Calculated properties

We ran r2SCAN+D3(BJ)-ATM on ordered In₀.₇₅Al₀.₂₅P (space group I4̄2m) and found that its cell volume per atom is 24 A^3/atom.